DFT results

InGaAl3As5 (space group Imm2) by r2SCAN → longitudinal acoustic velocity (polycrystalline average) 5.341 km s⁻¹, polycrystalline shear wave velocity 3.056 km s⁻¹, Debye temperature (elastic) 351.0 K
ZnRh2Ga (space group No. 225) by r2SCAN → ρ_calc 10.61 g/cm³, average nearest-neighbour interatomic distance 2.587 Å, unit-cell parameter a 5.975 Å, average Rh-site bond length (8 nearest neighbors) 2.587 Å